DFT results

compound  case  method  remark  ⁶⁹Ga principal hyperfine coupling constant (smallest in magnitude) [MHz]  gallium-69 hyperfine parameter along the principal axis of second-strongest coupling [MHz]  largest-magnitude principal value of the ⁶⁹Ga hyperfine tensor [MHz]
wurtzite GaN  Ti(i), charge +1, spin 3/2, about C3v symmetry, nucleus: Ga with 4 N at 1.92 to 1.95 Å, 4.08 Å from the atom with the most spin, mean of 3 alike  HSE06 hybrid DFT  the ground state is unsure; the isotropic part lacks core polarization  -7.55  -8.06  -9.58
β-Ga2O3  N(i), charge +2, spin 1/2, about C1 symmetry, nucleus: Ga with 6 O at 1.89 to 2.21 Å, 2.78 Å from the atom with the most spin  HSE06 hybrid DFT  the isotropic part lacks core polarization  33.3  33.9  39.6